{"formula": "TiN(100)-supported Mn_5 cluster (bare support)", "case": "lowest form found, unreacted with the surface", "xc": "RPBE", "remark": "the same calculation in r2SCAN+rVV10 missed its lab check", "binding energy per atom against isolated adatoms (positive if bound) [eV]": 1.05, "energy to detach one atom as an isolated adatom [eV]": 1.82, "binding energy per atom against free atoms (positive if bound) [eV]": 2.07, "energy to split into adsorbed clusters of 3 and 2 atoms [eV]": 2.28}
{"formula": "a 4-atom Rh cluster on Si(111), with one CH3 on each top Si atom", "case": "lowest form found, unreacted with the surface", "xc": "rev-vdW-DF2", "remark": "the same calculation in r2SCAN+rVV10 missed its lab check; may include a change of the surface itself; an atom lies within the surface; includes the cost of raising sunken adatoms to the surface; rests on an intact structure that is metastable against reacting with the surface", "binding energy per atom against isolated adatoms (positive if bound) [eV]": -1.85, "energy to detach one atom as an isolated adatom [eV]": -1.15}